## cubic gallium arsenide, O_As-Mg_Ga pair, charge -2, Cs symmetry, local vibrational mode: the highest of 3
r2SCAN meta-GGA results
share of the mode's kinetic energy (on the defect's O): 0.90
share of the mode's kinetic energy (on a Ga 1.92 Å from the defect's O, the higher in share of 2 such): 0.04
share of the mode's kinetic energy (on a Ga 1.92 Å from the defect's O, the lower in share of 2 such): 0.04
angle of the motion from a ⟨110⟩ direction (for the defect's O): 0 degrees

## wurtzite gallium nitride, S_N-Be_Ga pair, charge 0, Cs symmetry, local vibrational mode: the 2nd highest of 5, in a phonon gap
r2SCAN meta-GGA results
share of the mode's kinetic energy (on the defect's Be): 0.30
share of the mode's kinetic energy (on an N 1.76 Å from the defect's Be): 0.26
share of the mode's kinetic energy (on an N 1.75 Å from the defect's Be, the higher in share of 2 such): 0.10
share of the mode's kinetic energy (on an N 1.75 Å from the defect's Be, the lower in share of 2 such): 0.10
share of the mode's kinetic energy (on an S 2.14 Å from the defect's Be): 0.05
angle of the motion from the c axis (for the defect's Be): 21 degrees

## zincblende aluminum arsenide, H_i-O_As pair, charge +2, Cs symmetry, local vibrational mode: the 7th highest of 7, in a phonon gap
r2SCAN meta-GGA results
share of the mode's kinetic energy (on a nearby As, the 4th highest in share of 4 such): 0.04

## wurtzite zinc oxide, V_O-S_O pair, charge 0, Cs symmetry, local vibrational mode: the 3rd highest of 3, in a phonon gap
r2SCAN meta-GGA results
share of the mode's kinetic energy (on the defect's S): 0.67
share of the mode's kinetic energy (on a Zn 2.26 Å from the defect's S): 0.07
share of the mode's kinetic energy (on a Zn 2.25 Å from the defect's S): 0.07
share of the mode's kinetic energy (on a Zn 2.24 Å from the defect's S): 0.06
angle of the motion from the c axis (for the defect's S): 40 degrees

## cubic Y2O3 (Ia-3), Hf on Y's site next to interstitial O, charge -2, C1 symmetry, local vibrational mode: the highest of 3, mainly a stretch of Hf-O
r2SCAN meta-GGA results
share of the mode's kinetic energy (on an O 2.53 Å from the defect's O): 0.32
share of the mode's kinetic energy (on the defect's O): 0.31
share of the mode's kinetic energy (on an O 2.58 Å from the defect's O): 0.15
share of the mode's kinetic energy (on an O 2.50 Å from the defect's O): 0.05
angle of the motion from a ⟨111⟩ direction (for the defect's O): 8 degrees

## bixbyite indium oxide (Ia-3), Ti_In-C_O pair, charge +2, C1 symmetry, local vibrational mode: the highest of 2, mainly a stretch of O-C
r2SCAN meta-GGA results
share of the mode's kinetic energy (on the defect's C): 0.58
share of the mode's kinetic energy (on an O 1.39 Å from the defect's C): 0.40
angle of the motion from a ⟨110⟩ direction (for the defect's C): 8 degrees

## zincblende GeSi, O_i-P_Ge pair, an ordered alloy, charge -1, C2v symmetry, local vibrational mode: the 3rd highest of 8
r2SCAN meta-GGA results
share of the mode's kinetic energy (on the defect's P): 0.43
share of the mode's kinetic energy (on a Si 2.28 Å from the defect's P, the higher in share of 2 such): 0.18
share of the mode's kinetic energy (on a Si 2.28 Å from the defect's P, the lower in share of 2 such): 0.18
share of the mode's kinetic energy (on a Si 1.72 Å from the defect's O, the higher in share of 2 such): 0.07
share of the mode's kinetic energy (on a Si 1.72 Å from the defect's O, the lower in share of 2 such): 0.07
angle of the motion from a ⟨110⟩ direction (for the defect's P): 0 degrees

## c-boron nitride, H_i-Mg_B pair, charge -2, Cs symmetry, local vibrational mode: the highest of 3, mainly a stretch of B-H
r2SCAN meta-GGA results
share of the mode's kinetic energy (on the defect's H): 0.96
share of the mode's kinetic energy (on a B 1.16 Å from the defect's H): 0.03
angle of the motion from a ⟨111⟩ direction (for the defect's H): 16 degrees

## anatase (titanium dioxide), N_O-Al_Ti pair, charge +4, C1 symmetry, local vibrational mode: the 3rd highest of 4
r2SCAN meta-GGA results
remark: the structure may be metastable in r2SCAN; may lie within the host's longitudinal optical band
share of the mode's kinetic energy (on an O 1.27 Å from the defect's N): 0.39
share of the mode's kinetic energy (on an O 1.26 Å from the defect's N): 0.37
share of the mode's kinetic energy (on the defect's N): 0.11
share of the mode's kinetic energy (on a nearby O): 0.05

## zincblende gallium antimonide (F-43m), H_i-Ga_Sb pair, charge -1, Cs but nearly C3v symmetry, local vibrational mode: the 3rd highest of 5, a bend or wag of H across its bonds to Ga and Ga
r2SCAN meta-GGA results
remark: less sure, as it changed much with one k-point
share of the mode's kinetic energy (on the defect's H): 0.63
share of the mode's kinetic energy (on a Ga 1.70 Å from the defect's H): 0.14
share of the mode's kinetic energy (on a nearby Ga, the higher in share of 2 such): 0.07
share of the mode's kinetic energy (on a nearby Ga, the lower in share of 2 such): 0.07
angle of the motion from a ⟨110⟩ direction (for the defect's H): 2 degrees

## 4H-silicon carbide, V_Si-C_Si pair, 4H polytype, charge -2, Cs symmetry, local vibrational mode: the 4th highest of 4 found about its light atoms, in a phonon gap
r2SCAN meta-GGA results
remark: the ground state's spin is unsure; further local modes may be missing
share of the mode's kinetic energy (on a C 1.71 Å from the defect's C): 0.22
share of the mode's kinetic energy (on the defect's C): 0.16
share of the mode's kinetic energy (on a C 1.57 Å from the defect's C): 0.10
share of the mode's kinetic energy (on a C 1.69 Å from the defect's C): 0.03

## α-quartz GeO2 (P3121), vacancy of Ge next to interstitial H, charge -3, C1 symmetry, local vibrational mode: the 2nd highest of 3, a bend or wag of H across its bond to O
r2SCAN meta-GGA results
share of the mode's kinetic energy (on the defect's H): 0.96
share of the mode's kinetic energy (on an O 1.05 Å from the defect's H): 0.03
angle of the motion from the c axis (for the defect's H): 85 degrees

## hafnium silicate (I41/amd), Si_Hf-N_O pair, charge 0, Cs symmetry, local vibrational mode: the 2nd highest of 3, mostly of atoms other than the defect's Si and N, in a phonon gap
r2SCAN meta-GGA results
remark: may depend on the cell's size and k-points
share of the mode's kinetic energy (on an O 2.01 Å from the defect's Si): 0.29
share of the mode's kinetic energy (on a nearby Si): 0.21
share of the mode's kinetic energy (on an O 1.81 Å from the defect's Si, the higher in share of 2 such): 0.09
share of the mode's kinetic energy (on an O 1.81 Å from the defect's Si, the lower in share of 2 such): 0.09
share of the mode's kinetic energy (on the defect's N): 0.03
share of the mode's kinetic energy (on an O 1.86 Å from the defect's Si): 0.02

## diamond-cubic germanium, Sn_Ge-N_Ge pair, at the measured lattice, charge -1, Cs symmetry, local vibrational mode: the highest of 2
r2SCAN meta-GGA results
remark: the structure may be metastable in r2SCAN
share of the mode's kinetic energy (on the defect's N): 0.92
share of the mode's kinetic energy (on a Ge 1.91 Å from the defect's N, the higher in share of 2 such): 0.04
share of the mode's kinetic energy (on a Ge 1.91 Å from the defect's N, the lower in share of 2 such): 0.04
angle of the motion from a ⟨110⟩ direction (for the defect's N): 0 degrees

## monoclinic gallium oxide, Zn_Ga-Si_Ga pair, charge +1, at a 4-fold site of Ga, C1 symmetry, local vibrational mode: the 3rd highest of 4, mainly a stretch of O-Si
r2SCAN meta-GGA results
share of the mode's kinetic energy (on an O 1.66 Å from the defect's Si): 0.52
share of the mode's kinetic energy (on the defect's Si): 0.28
share of the mode's kinetic energy (on an O 1.62 Å from the defect's Si): 0.04
share of the mode's kinetic energy (on an O 1.67 Å from the defect's Si): 0.03

## rutile tin dioxide, H_i-Zn_Sn pair, charge -1, C1 symmetry, local vibrational mode: the highest of 2, mainly a stretch of O-H
r2SCAN meta-GGA results
share of the mode's kinetic energy (on the defect's H): 0.94
share of the mode's kinetic energy (on an O 0.98 Å from the defect's H): 0.06
angle of the motion from the c axis (for the defect's H): 67 degrees

## wurtzite aluminum nitride, H_i-Hf_Al pair, charge -1, C1 symmetry, local vibrational mode: the highest of 3, mainly a stretch of Hf-H
r2SCAN meta-GGA results
share of the mode's kinetic energy (on the defect's H): 0.99
angle of the motion from the c axis (for the defect's H): 80 degrees

## molybdenite (molybdenum disulfide) (P63/mmc), N_S, 2H polytype, at the measured lattice, charge -1, C3v symmetry, local vibrational mode: the 2nd highest of 3, 2-fold degenerate
r2SCAN meta-GGA results
share of the mode's kinetic energy (on the defect's N): 0.92
share of the mode's kinetic energy (on a Mo 2.02 Å from the defect's N, the higher in share of 2 such): 0.02
share of the mode's kinetic energy (on a Mo 2.02 Å from the defect's N, the lower in share of 2 such): 0.02

## cubic indium phosphide (F-43m), V_P-Be_In pair, charge +2, C3v symmetry, local vibrational mode: the 2nd highest of 4 found about its light atoms
r2SCAN meta-GGA results
remark: the defect has a further local mode, which wasn't calculated; further local modes may be missing; less sure, as it changed much with one k-point; may lie within the host's longitudinal optical band
share of the mode's kinetic energy (on the defect's Be): 0.63
share of the mode's kinetic energy (on a P 2.16 Å from the defect's Be, the highest in share of 3 such): 0.08
share of the mode's kinetic energy (on a P 2.16 Å from the defect's Be, the 2nd highest in share of 3 such): 0.08
share of the mode's kinetic energy (on a P 2.16 Å from the defect's Be, the 3rd highest in share of 3 such): 0.08
angle of the motion from a ⟨111⟩ direction (for the defect's Be): 0 degrees

## diamond (carbon), H_i-C_i pair, charge 0, Cs symmetry, local vibrational mode: the highest of 7, mainly a stretch of C-H
r2SCAN meta-GGA results
share of the mode's kinetic energy (on the defect's H): 0.94
share of the mode's kinetic energy (on the defect's C): 0.06
angle of the motion from a ⟨110⟩ direction (for the defect's H): 3 degrees

## baddeleyite (zirconia), Be_Zr, charge -2, C1 symmetry, local vibrational mode: the 2nd highest of 2
r2SCAN meta-GGA results
remark: may lie within the host's longitudinal optical band
share of the mode's kinetic energy (on the defect's Be): 0.44
share of the mode's kinetic energy (on an O 1.55 Å from the defect's Be): 0.35
share of the mode's kinetic energy (on an O 1.53 Å from the defect's Be): 0.09
share of the mode's kinetic energy (on an O 1.58 Å from the defect's Be): 0.02

## θ-Al2O3 (C2/m), vacancy of Al next to interstitial H, charge -2, Cs symmetry, local vibrational mode: the only one, mainly a stretch of O-H
r2SCAN meta-GGA results
share of the mode's kinetic energy (on the defect's H): 0.94
share of the mode's kinetic energy (on an O 0.97 Å from the defect's H): 0.06

## 2H-tungsten diselenide, Re_W-N_Se pair, 2H polytype, at the measured lattice, charge 0, Cs symmetry, local vibrational mode: the 2nd highest of 4
r2SCAN meta-GGA results
share of the mode's kinetic energy (on the defect's N): 0.97
share of the mode's kinetic energy (on a W 2.01 Å from the defect's N): 0.02
angle of the motion from the c axis (for the defect's N): 72 degrees

## hexagonal La2O3 (P-3m1), Al on La's site, charge +1, C1 but nearly Cs symmetry, local vibrational mode: the highest of 4
r2SCAN meta-GGA results
share of the mode's kinetic energy (on the defect's Al): 0.40
share of the mode's kinetic energy (on an O 1.80 Å from the defect's Al, the highest in share of 3 such): 0.25
share of the mode's kinetic energy (on an O 1.80 Å from the defect's Al, the 2nd highest in share of 3 such): 0.17
share of the mode's kinetic energy (on an O 1.80 Å from the defect's Al, the 3rd highest in share of 3 such): 0.12
angle of the motion from the c axis (for the defect's Al): 86 degrees